r²SCAN predicts that La₂Ir₃Al in R3̄m, #166 has a ρ of 12.72 g/cm³, an E_coh of 6.34 eV per atom and a DOS(E_F) of 0.342 per eV per atom. r²SCAN predicts that Bi₂SnS₄ in Pnma, #62 has a ρ of 5.93 g/cm³, a formation energy ΔE_cp relative to the most competing phases of 11 meV per atom and an E_coh of 3.24 eV per atom. GGA-PBEsol gives Zr₇TiNi₄ in Imma, #74 a ρ of 7.30 g/cm³, a formation energy ΔE_cp relative to the most competing phases of 81 meV per atom and a DOS(E_F) of 1.36 per eV per atom. r²SCAN predicts that TiNb2C3 in I41/amd has a ρ of 6.85 g/cm³, a formation energy ΔE_cp relative to the most competing phases of -2 meV per atom, an E_coh of 7.51 eV per atom and a DOS(E_F) of 0.30 per eV per atom.